Simulation summary

film of I4/mmm indium (101) on Fm-3m Co2MnGa (100) by r2SCAN+rVV10 -> work of separation 2.78 J m⁻², minimum distance across the interface d_min 2.57 Å, work function difference (In minus Co2MnGa) -0.351 eV
film of Fm-3m platinum (111) on I4/mcm Mo5Ge3 (110) by r2SCAN+rVV10 -> work of separation 4.66 J m⁻², minimum distance across the interface d_min 2.50 Å, work function difference (Pt minus Mo5Ge3) 1.27 eV
Fm-3m LiF(100) on P4/nmm Bi2OS2(001) by r2SCAN+rVV10 -> work of separation 0.339 J m⁻², minimum distance across the interface d_min 2.80 Å, interface dipole -0.312 eV
film of R-3m SrNiF6 (10-10) on P42/mnm tin dioxide (110) by r2SCAN+rVV10 -> work of separation 0.666 J m⁻², minimum distance across the interface d_min 2.12 Å, interface dipole -0.415 eV
film of Fm-3m magnesium germanide (110) on P213 ruthenium monosilicide (110) by r2SCAN+rVV10 -> work of separation 2.54 J m⁻², minimum distance across the interface d_min 2.51 Å, interface dipole -1.55 eV
Pm-3n Mo3Ge(100) on P63/mmc Mg(0001) by r2SCAN+rVV10 -> work of separation 2.38 J m⁻², minimum distance across the interface d_min 2.62 Å, work function difference (Mo3Ge minus Mg) 0.226 eV
P63/mmc BN(0001) on I-42d ZnGeP2(110) by r2SCAN+rVV10 -> work of separation 0.269 J m⁻², minimum distance across the interface d_min 3.30 Å, interface dipole -0.264 eV
film of P63/mmc rhenium (10-10) on I4/mmm lanthanum oxytelluride (103) by r2SCAN+rVV10 (remark: this method failed a lab check: work of separation) -> work of separation 2.04 J m⁻²
film of Fm-3m copper (111) on Cc gallium(III) selenide (010), coincidence cell 2 by r2SCAN+rVV10 (remark: this method failed a lab check: work of separation) -> work of separation 1.33 J m⁻²
film of Pnnm ruthenium diarsenide (010) on R-3c alumina (11-23), coincidence cell 2 by r2SCAN+rVV10 -> work of separation 0.835 J m⁻², minimum distance across the interface d_min 1.90 Å, interface dipole 0.569 eV
film of Fm-3m magnesium silicide (111) on I-42d copper aluminum disulfide (110) by r2SCAN+rVV10 -> work of separation 0.850 J m⁻², minimum distance across the interface d_min 2.31 Å, interface dipole -2.06 eV
P4/nmm Bi2OS2(001) on Pm-3m BaSnO3(100) by r2SCAN+rVV10 -> work of separation 1.51 J m⁻², minimum distance across the interface d_min 2.55 Å, interface dipole 0.189 eV
film of Im-3m vanadium (110) on Fm-3m triiron aluminide (110) by r2SCAN+rVV10 -> work of separation 5.68 J m⁻², minimum distance across the interface d_min 2.45 Å, work function difference (V minus Fe3Al) 0.360 eV
Au(001) on BaO-ended BaZrO3(001) (cubic perovskite structure) by r2SCAN+rVV10 (remark: this method failed a lab check: a work of adhesion's change between two substrates) -> work of separation 0.900 J m⁻², work of adhesion (lesser of the work of separation and twice the metal surface energy) 0.902 J m⁻², Young contact angle θ_Y 111 °
film of Pm-3n niobium-tin (110) on Cmcm nickel monoboride (010) by r2SCAN+rVV10 -> work of separation 3.86 J m⁻², minimum distance across the interface d_min 2.29 Å, work function difference (Nb3Sn minus NiB) -1.43 eV
film of Pnma Ca3AsN (001) on Fd-3m silicon (110), coincidence cell 2 by r2SCAN+rVV10 -> work of separation 1.70 J m⁻², minimum distance across the interface d_min 1.69 Å, interface dipole -3.19 eV
film of P-6m2 tantalum nitride (10-10) on P21/m Ir4Si5 (001) by r2SCAN+rVV10 -> work of separation 2.44 J m⁻², minimum distance across the interface d_min 1.76 Å, work function difference (TaN minus Ir4Si5) 1.09 eV
Pnma Ni2Si(100) on P42/mnm TaO2(110), fit 3 by r2SCAN+rVV10 -> work of separation 1.93 J m⁻², minimum distance across the interface d_min 1.86 Å, work function difference (Ni2Si minus TaO2) 0.900 eV
film of Pm-3m AuZn (110) on P4/mmm CoPt (100), coincidence cell 3 by r2SCAN+rVV10 -> work of separation 3.22 J m⁻², minimum distance across the interface d_min 2.48 Å, work function difference (AuZn minus CoPt) 0.188 eV
film of C2/c niobium pentoxide (100) on Pmc21 InGaN2 (010) [wurtzite (10-10)] by r2SCAN+rVV10 -> work of separation 1.28 J m⁻², minimum distance across the interface d_min 2.11 Å, interface dipole 1.21 eV
bilayer of MgAl2Se4 by r2SCAN+rVV10 (remark: this method failed a lab check: work of separation) -> work of separation 0.235 J m⁻²
film of P63/mmc indium monoselenide (0001) on P63/mmc molybdenum ditelluride (0001) by r2SCAN+rVV10 -> work of separation 0.243 J m⁻², minimum distance across the interface d_min 3.71 Å, interface dipole 0.100 eV
film of Pnma sodium magnesium fluoride (010) on I-4 CZTS (001), coincidence cell 4 by r2SCAN+rVV10 -> work of separation 0.612 J m⁻², minimum distance across the interface d_min 2.24 Å, interface dipole -0.273 eV
Fm-3m Al(110) on P2/c YTaO4(010), fit 2 by r2SCAN+rVV10 (remark: this method failed a lab check: work of separation) -> work of separation 0.722 J m⁻²